Calculated properties

Calculations on W-doped Zn2SnO4 (P4122) with 6.25% of the Sn sites substituted (7.7×10²⁰ cm⁻³) (periodically repeated neutral dopants, lattice constants fixed at the undoped r2SCAN values, no SOC) with LAK on r²SCAN geometries (remark: not checked against measurements; dopant states pin the Fermi level, so the carrier count is an estimate) yield a theoretical first moment of the majority-spin W d-derived in-gap band, measured from the VBM of 2.09 eV, a theoretical lower band edge of the majority-channel W d gap level with respect to the VBM of 2.07 eV, a theoretical maximum energy of the majority-spin W d-derived gap states above the VBM of 2.10 eV, an occupancy of the majority-spin W d-like gap state of 100 % and a share on W of the majority-spin W d level in the gap of 68 %.
Calculations on Zn2SnO4 (P4122) doped to 1.5×10²¹ cm⁻³ with W on the Zn sublattice (6.25% of sites) (neutral impurity under periodic boundary conditions, site surrounded by 6 O, site-symmetry group 2, cell held at the undoped r2SCAN lattice, without spin-orbit coupling) with HSE06 on r²SCAN geometries (remark: not checked against measurements) yield a theoretical first moment of the majority-spin W d-derived in-gap band, measured from the VBM of 2.95 eV, a theoretical lower band edge of the majority-channel W d gap level with respect to the VBM of 2.75 eV, a theoretical maximum energy of the majority-spin W d-derived gap states above the VBM of 3.09 eV, an occupancy of the majority-spin W d-like gap state of 100 % and a share on W of the majority-spin W d level in the gap of 78 %.